Formula & System & Functional & Remark & Binding energy to a neighbouring Ru vacancy (positive if they attract) [eV] \\
\hline
Zn at an Ru site in a-Ru$_{37}$Ta$_{37}$N$_{26}$ & mean of the per-site values & RPBE on r2SCAN geometries & not checked against measurements; a learned potential made the glass; only 1 site gave a value; sites were chosen for an easy hop of the host's atom & -0.19 \\
B on Ru's site in amorphous Ru70Ta30 & mean over sites & PBEsol on r2SCAN geometries & not checked against measurements; a learned potential made the glass; some hops differ from the host atom's; sites were chosen for an easy hop of the host's atom & 0.60 \\